Simulation summary

Compound & Symmetry & Case & Theory & Remark & Result & measured \\
\hline
Hf6VC7 & C2/m & neutral C vacancy (site 2 of 4), 42-atom cell, from the pure elements & PET-MAD-S 1.6 (machine-learned potential) & - & defect formation enthalpy ΔHf 1.36 eV & - \\
MgNbCo2 & - & (110) film, about 11 Å thick, with In for the outermost Mg & HSE & - & DOS within ~0.2 eV of EF 0.449 states/eV per atom; near-EF spin polarization 5.29 %; maximum site-projected spin moment 1.653 Bohr magnetons & - \\
TiMnO₄ & I-4m2 & (100) surface plane, 5.6 Å film & vdW-DF-C09 & - & net magnetization 0.50 Bohr magnetons per atom & - \\
CaGa₄ & C2/m & - & PET-OMat-S (machine-learned potential) & doubtful & enthalpy of formation -0.37 eV per atom & - \\
NaTCM (NaC₄N₃) & P-1 & P_{N} defect (site 1 of 3), 1 in 18 & HSEsol & - & calculated largest spacing between adjacent energy levels near the Fermi level 3.561 eV; calculated HOMO-LUMO gap 3.561 eV & - \\
PbSnSe₂ & R-3m & (11-20) surface plane, 6.4 Å film & HISS & - & calculated band-gap energy 0.00 eV & - \\
Ba₂RuFeO₆ & Fm-3m & N_{O} defect, 1 in 24 & HSE & not the ground state; doubtful: the cells may be in different spin or electronic states, so their differences needn't come from the stated change & M_tot per cell 18.3 Bohr magnetons & - \\
Rb₂Co₂NiS₄ & Fmmm & (110) surface plane, 7.3 Å film & HSE & - & calculated band-gap energy 1.14 eV & - \\
CaPb & P4/mmm & - & SOGGA & doubtful: it includes the strain energy of another functional's geometry & enthalpy of formation -0.54 eV per atom & formation enthalpy = -119.7 kJ/mol \\
Rh₃Ni₅ & Cmmm & - & LDA & doubtful: it includes the strain energy of another functional's geometry & enthalpy of formation 0.06 eV per atom & - \\
VHf₂TaC₄ & R-3m & Nb_{Hf} defect, 1 in 8 & GGA-PBEsol & - & substitutional energy 0.76 eV & - \\
BaH₂O₇Cl₂ & C2/c & P_{O} defect (site 4 of 4), 1 in 14 & rev-vdW-DF2 & - & M_tot per cell 1 Bohr magnetons; maximum site-projected spin moment 0.367 Bohr magnetons & - \\
AlCo₁₅Si₁₆ & R3 & - & r²SCAN & - & length of lattice vector a 12.45 Å; unit-cell parameter c 7.687 Å & - \\
CaLaCuGa & - & thin film exposing the (110) face, about 10 Å thick, with Sr for the outermost Ca & HISS & - & DOS within ~0.2 eV of EF 0.361 states/eV per atom & - \\
V₄PdS₈ & I-4m2 & Vac_{S} (q = 0) defect (4-fold site), 26-atom cell & HSE & - & DOS within ~0.4 eV of EF 0.139 states/eV per atom; near-EF spin polarization 76.86 %; M_tot per cell 10 Bohr magnetons; maximum site-projected spin moment 1.685 Bohr magnetons & - \\
PtAuBi₆ & C2/m & V_{Au} (q = 0) defect, 32-atom cell & r²SCAN & - & DOS within ~0.4 eV of EF 0.471 states/eV per atom & - \\